| Compound | Symmetry | Theory | Volume [Å³/atom] |
|---|---|---|---|
| CaCu3Ge4O12 | Im-3 | r2SCAN meta-GGA | 9.4 |
| NaLiSi2O5 | Pc | r2SCAN meta-GGA | 12.0 |
| Sr₂ZrCl₈ | #2 | r2SCAN+rVV10 | 28.1 |
| LaAuAs₂ | #129 | r2SCAN meta-GGA | 22.5 |